DFT results

formula, space group, functional, calculated bandgap [eV]
InGaAlSb3, "Cm, monoclinic", HSE06, 0.00